MgZn7S6Se2 (P3m1) by DFT-PBEsol → elastic Debye temperature 322.6 K
Lu2O2Te (P-3m1), +1% biaxial strain parallel to (10-10) by PET-OMat-S (machine-learned potential) → lowest optical phonon at the zone centre (negative if imaginary) 93.99 cm⁻¹
LiRuCl6 (P-1) by M08-SO → magnetic moment 0.00 μB/atom
Au2Al2SeS3 (Cm) by DFT-PBEsol → static dielectric constant 9.8